DFT results

At the DFT-r2SCAN level, tetragonal Ti₂RuGa₂ (P4/mbm, #127) shows a mean atoms-in-molecules (AIM) basin volume for Ti of 10.4 Å³, a mean atoms-in-molecules (AIM) basin volume for Ru of 21.2 Å³ and a mean atoms-in-molecules (AIM) basin volume for Ga of 16.6 Å³.
At the DFT-r2SCAN level, TiRhPd2 (P4/mmm) shows a wavelength of the dip in R(λ) of 440 nm and a R at the reflectance dip of 62 %.
At the r2SCAN shifted to the HSE06 gap level, monoclinic Al₂Si₂O₇ (C2/m, #12) shows a n(0) of 1.66, an electronic contribution to the dielectric constant of 2.77, a n(589 nm) of 1.67, a Δn(λ → ∞) of 0.037, a birefringence at a wavelength of 589 nm of 0.038 and a Vd of 87. Experimentally, Al2Si2O7 (high-pressure phase) has a refractive index of 1.757 (at 589 nm, mean index, synthesised above about 100 kbar, possible OH content).
At the r2SCAN+rVV10 level, Pt2RhSe6 (C2/m) shows a Drude plasma frequency of 3.04 eV, a vF,rms of 5.99 ×10⁵ m/s, a resistivity–mean free path product (ρλ) of 33.9 ×10⁻¹⁶ Ω m², a lowest plasma frequency ωp of 2.43 eV, a maximum plasma frequency of 3.60 eV and a resistivity × MFP along the best axis of 23.8 ×10⁻¹⁶ Ω m².
At the r2SCAN + SOC level, CsRb2YBr6 (P21/c) shows a SOC-induced valence-band spin splitting of 0.00 meV, a linear spin-splitting coefficient for holes of 0.00 eV Å, a spin-orbit-induced spin splitting in the conduction band of 0.00 meV and a conduction-band spin-splitting constant α of 0.00 eV Å.
According to DFT-HSE06, Mg2WMoO6 (P1) has a largest magnitude of the magnetisation integrated over one Mo-centred atomic sphere of 1.68 μB and a largest magnitude of the magnetisation integrated over one W-centred atomic sphere of 0.41 μB.
At the DFT-r2SCAN level, orthorhombic Sc₂Mg₃Al₂ (Cmmm, #65) shows a mean atoms-in-molecules (AIM) basin volume for Sc of 14.4 Å³, a mean atoms-in-molecules (AIM) basin volume for Mg of 21.3 Å³ and a mean atoms-in-molecules (AIM) basin volume for Al of 27.5 Å³.
At the r2SCAN+rVV10 level, orthorhombic BiSCl (Pnma, #62) shows a m*_DOS (electrons) of 1.6 mₑ, a NC (300 K) of 4.9e+19 cm⁻³, an energy difference between the first and second conduction bands of 0.08 eV, a hole effective mass mp* of 1.5 mₑ, a m*_DOS,h of 4.1 mₑ and an effective valence band density of states (300 K) of 2.1e+20 cm⁻³.
At the DFT-r2SCAN level, CrMnIr6 (P-6m2) shows a Mn-site μ_spin magnitude (incl. SOC) of 3.34 μB and a net spin moment with SOC of 0.71 μB per formula unit.
At the DFT-r2SCAN level, Sr2Ag3ZnSn4 (P-4m2) shows an optical dielectric constant (real part, 633 nm) of 2.5 and an imaginary permittivity ε″ at 633 nm of 10.
At the r2SCAN+rVV10 shifted to the HSE06 gap level, KIn2I3 (I4/mmm) shows a calculated absorption edge offset above Eg of 0.02 eV, an energy at which direct absorption first reaches 10 per micrometre of 2.87 eV, a direct-transition absorption coefficient α(589 nm) of 1.6 per μm and a photovoltaic efficiency limit of a 0.5 μm film from direct optical transitions of 20.1 %.
According to r2SCAN+rVV10, triclinic C₁₆H₁₂BrNO₃ (P1̄, #2) has an electron band mass of 11.00 mₑ.